{"compound": "amorphous SiO2 with 4.1 OH/nm²", "system": "reaction CH3O3S* + H* → MeSO3H at a full inhibitor layer of methanesulfonic acid (bound by MeSO3H + OH* → CH3SO3* + H2O; 3.4 per nm²), lateral cell area: 1.45 nm²", "method": "rev-vdW-DF2//r²SCAN+rVV10", "remark": "r2SCAN+rVV10 missed its lab check on layers' densities and losses; one patch of a glass that a learned potential made; the products lie above the transition state; the slab has a lower form", "activation barrier [eV]": 0.97}
{"compound": "amorphous Al2O3 with 7.2 OH/nm²", "system": "reaction O-H* + Mo(NtBu)2(NMe2)2 → O-Mo(NtBu)2(NMe2)* + HNMe2 (Mo(NtBu)2(NMe2)2 = bis(tert-butylimido)bis(dimethylamido)molybdenum) at a full inhibitor layer of (dimethylamino)trimethylsilane (bound by SiMe3(NMe2) + H* → SiC3H9* + C2H7N; 2.7 per nm²), lateral cell area: 1.11 nm²", "method": "rev-vdW-DF2//r²SCAN+rVV10", "remark": "not checked against measurements; crowded by its periodic images; one patch of a glass that a learned potential made; the slab has a lower form", "activation barrier (from the adsorbed state) [eV]": 3.00}
{"compound": "clean stepped Si(001)-2×1 with rebonded SB steps", "system": "reaction H2O(g) → OH* + H* (dissociative adsorption) at the two atoms of the upper terrace's last dimer (bare Si and bare Si), 4.73 nm² slab cell", "method": "HSE06-D3(BJ)//r²SCAN+rVV10", "remark": "r2SCAN+rVV10 missed its lab check on barriers; the steps were kept buckled, though a level form with spins is lower in some methods", "activation barrier (from the adsorbed state) [eV]": 0.53, "transition-state energy (relative to the separated reactants) [eV]": -0.39, "reverse barrier [eV]": 2.08}
{"compound": "AlN(0001) with a mixed 3:1 NH2:NH3 termination, one group on every top Al atom", "system": "reaction NH2* + butanal → N=C4H8* + H2O, lateral cell area: 1.00 nm²", "method": "HSE06-D3(BJ)//r²SCAN+rVV10", "remark": "r2SCAN+rVV10 missed its lab check on barriers; a higher saddle may lie on the way; a lower path may exist; a lower, reacted state exists; other bonds change too; the polar slab has an unscreened field", "activation barrier (from the adsorbed state) [eV]": 2.02}